{"compound": "Ta in place of one Si atom 0.5 Å below the Si-terminated tetragonal WSi2(112) surface", "method": "BEEF-vdW on rescaled rev-vdW-DF2 geometries", "remark": "the same calculation in rev-vdW-DF2 missed its lab check on pure metals", "E_sub (Ta replacing Si, solid Ta and Si as references) [eV]": 1.16, "ΔE_seg (this site minus the equivalent site at 4.4 Å depth) [eV]": -0.41}
{"compound": "ferromagnetic Ni(111) slab with one Ru-for-Ni substitution 2.0 Å below the surface", "method": "RPBE on rescaled rev-vdW-DF2 geometries", "remark": "the same calculation in rev-vdW-DF2 missed its lab check on pure metals", "Ru_Ni defect formation energy (μ_Ru from solid Ru, μ_Ni from ferromagnetic bulk Ni) [eV]": 0.43, "ΔE_seg (this site minus the equivalent site at 4.0 Å depth) [eV]": -0.02}
{"compound": "one Ru atom filling a monovacancy 4.5 Å beneath the Ti(0001) surface", "method": "RPBE on rescaled rev-vdW-DF2 geometries", "remark": "the same calculation in rev-vdW-DF2 missed its lab check on pure metals; magnetic, but relaxed without spin", "E_sub (Ru replacing Ti, solid Ru and Ti as references) [eV]": -0.44}
{"compound": "substitutional S on one Si site 4.1 Å below the Si-terminated NbSi₂(101̄2) surface", "method": "r2SCAN+rVV10 on rescaled rev-vdW-DF2 geometries", "remark": "the same calculation in rev-vdW-DF2 missed its lab check on pure metals", "incorporation energy of S in place of Si (vs. gaseous H₂S less H₂ for S, crystalline Si for the removed atom) [eV]": 0.40}
{"compound": "Zr in place of one Ir atom 4.4 Å below the Al/Ir-terminated IrAl(110) surface", "method": "RPBE on rescaled rev-vdW-DF2 geometries", "remark": "the same calculation in rev-vdW-DF2 missed its lab check on pure metals", "E_sub (Zr replacing Ir, solid Zr and Ir as references) [eV]": 2.10}
{"compound": "substitutional Ag at a top-layer Si site of the Si-terminated CoSi₂(111) surface", "method": "BEEF-vdW on rescaled rev-vdW-DF2 geometries", "remark": "the same calculation in rev-vdW-DF2 missed its lab check on pure metals; the thin clean slab is slightly more stable with its upper planes slid", "E_sub (Ag replacing Si, solid Ag and Si as references) [eV]": 1.13, "ΔE_seg (this site minus the equivalent site at 6.1 Å depth) [eV]": -1.19}
{"compound": "I_Rh defect 4.3 Å beneath the Al/Rh-terminated (110) surface of RhAl", "method": "rev-vdW-DF2", "remark": "this method missed its lab check on pure metals", "substitutional formation energy E_f (μ_I from gaseous HI minus 1/2 H₂, μ_Rh from bulk solid Rh) [eV]": 6.77}
{"compound": "Mg_Ni defect 0.2 Å beneath the Al/Ni-terminated (110) surface of NiAl", "system": "Mg does not stay on-site when relaxed", "method": "RPBE on rescaled rev-vdW-DF2 geometries", "remark": "the same calculation in rev-vdW-DF2 missed its lab check on pure metals", "Mg_Ni defect formation energy (μ_Mg from solid Mg, μ_Ni from ferromagnetic bulk Ni) [eV]": 0.46, "ΔE_seg (this site minus the equivalent site at 4.2 Å depth) [eV]": -1.57}
{"compound": "Ti in place of one Si atom 4.5 Å below the Si-terminated hexagonal MoSi2(10-11) surface", "method": "rev-vdW-DF2", "remark": "this method missed its lab check on pure metals", "E_sub (Ti replacing Si, solid Ti and Si as references) [eV]": 0.49}
{"compound": "Cl in place of one Pt atom 4.6 Å below the Pt(111) surface", "method": "RPBE on rescaled rev-vdW-DF2 geometries", "remark": "the same calculation in rev-vdW-DF2 missed its lab check on pure metals", "substitutional formation energy E_f (μ_Cl from gaseous HCl minus 1/2 H₂, μ_Pt from bulk solid Pt) [eV]": 3.82}
{"compound": "Zn substituting for one Ni atom at a depth of 0.7 Å in Si-terminated NiSi₂(111)", "system": "Zn does not stay on-site when relaxed", "method": "r2SCAN+rVV10 on rescaled rev-vdW-DF2 geometries", "remark": "the same calculation in rev-vdW-DF2 missed its lab check on pure metals", "Zn_Ni defect formation energy (μ_Zn from solid Zn, μ_Ni from ferromagnetic bulk Ni) [eV]": 2.15, "ΔE_seg (this site minus the equivalent site at 3.8 Å depth) [eV]": -1.22}
{"compound": "one Ge atom filling a monovacancy 4.7 Å beneath the Al(111) surface", "method": "RPBE on rescaled rev-vdW-DF2 geometries", "remark": "the same calculation in rev-vdW-DF2 missed its lab check on pure metals", "E_sub (Ge replacing Al, solid Ge and Al as references) [eV]": 0.44}